CuSnBi (P63mc, #186) by hybrid DFT (HSE06) -> formation energy 0.1 eV/atom
CuAl2AsTe2 (I-4m2) by hybrid DFT (HSE06) -> calculated lowest direct band-gap energy E_dir 1.730 eV